Computed values

Crystal & Symmetry & Functional & Remark & Bulk modulus [GPa] \\
\hline
Lu$_{2}$YAlO$_{6}$ & R-3 & PBEsol & - & 144 \\
CoCuIn$_{3}$ & P3m1 & PBEsol & - & 102 \\
AgSc$_{4}$AlSe$_{8}$ & P-42m & SevenNet-l3i5 (machine-learned potential) & - & 12 \\
Ti$_{3}$Co$_{2}$Ga$_{3}$ & P-62m & MACE-MPA-0 (machine-learned potential) & - & 144 \\
ordered Hf$_{0.75}$Zr$_{0.25}$Pd$_{2}$ & Immm & PET-MAD-S 1.6 (machine-learned potential) & - & 152 \\
Ir$_{2}$Au$_{5}$ & C2/m & PET-OMAD-S (machine-learned potential) & - & 203 \\
Ag$_{5}$Sn & R32 & PBEsol & - & 108 \\
Ag3Al5 & Amm2 & MACE-MPA-0 (machine-learned potential) & - & 79 \\
RhPt$_{2}$Zn$_{4}$ & I4/mmm & PET-OMat-S (machine-learned potential) & doubtful: it relaxed to a cell whose proportions differ from the given one's by over 8% & 139 \\
MgRuIrGa & F-43m & PET-OMat-S (machine-learned potential) & - & 175 \\
Sn$_{2}$PtSe$_{6}$ & P-3m1 & rVV10 & - & 42 \\
AgGaSO5 & C2/c & MACE-MPA-0 (machine-learned potential) & - & 69 \\
ZnSnSbP & Cc & PBEsol & - & 58 \\
ordered LiTe$_{0.75}$S$_{0.25}$ & P1 & PBEsol & - & 27 \\
ordered ScSi$_{0.5}$Ge$_{0.5}$ & Amm2 & PBEsol & - & 103 \\
InGa5N3As3 & P3m1 & PET-MAD-S 1.6 (machine-learned potential) & - & 94 \\